Simulation summary

When Sn5IrSr [P4/mmm, #123] is calculated with DFT (r2SCAN), the mean Bader basin volume V_Bader of Sr is 18.2 Å3, the mean Bader basin volume V_Bader of Ir is 24.3 Å3 and the mean Bader basin volume V_Bader of Sn is 26.7 Å3.
We ran DFT (r2SCAN) on EuAu2Al2 [P4/nmm] and found that its mean Bader basin volume V_Bader of Eu is 19.9 Å3, its mean Bader basin volume V_Bader of Au is 32.2 Å3 and its mean Bader basin volume V_Bader of Al is 9.3 Å3.
When In2Au8Si [Cm, #8] is calculated with DFT (r2SCAN), the mean Bader basin volume V_Bader of Au is 20.6 Å3, the mean Bader basin volume V_Bader of In is 16.9 Å3 and the mean Bader basin volume V_Bader of Si is 11.1 Å3.
We ran DFT (r2SCAN) on ScNiIr [Imma] and found that its mean Bader basin volume V_Bader of Sc is 10.5 Å3, its mean Bader basin volume V_Bader of Ni is 13.2 Å3 and its mean Bader basin volume V_Bader of Ir is 21.1 Å3.
When PtF3 [R-3, #148] is calculated with DFT (r2SCAN), the mean Bader basin volume V_Bader of Pt is 14.6 Å3 and the mean Bader basin volume V_Bader of F is 13.0 Å3.
We ran DFT (r2SCAN) on CaCdSn [P-62m] and found that its mean Bader basin volume V_Bader of Ca is 15.4 Å3, its mean Bader basin volume V_Bader of Cd is 26.1 Å3 and its mean Bader basin volume V_Bader of Sn is 37.9 Å3.
We ran DFT (r2SCAN) on Pt4SrB4 [I4/m, #87] and found that its mean Bader basin volume V_Bader of Sr is 17.4 Å3, its mean Bader basin volume V_Bader of Pt is 19.4 Å3 and its mean Bader basin volume V_Bader of B is 7.3 Å3.
When Ba3Sr4Sn4 [Immm] is calculated with DFT (r2SCAN), the mean Bader basin volume V_Bader of Ba is 34.9 Å3, the mean Bader basin volume V_Bader of Sr is 23.9 Å3 and the mean Bader basin volume V_Bader of Sn is 62.2 Å3.